{"formula": "ordered AlP0.5As0.5", "sg": "#160", "case": "(0001) plane strained biaxially by +2.4%, remaining dimensions unchanged", "xc": "HSE06@PBE", "computed minimum direct band gap [eV]": 2.518}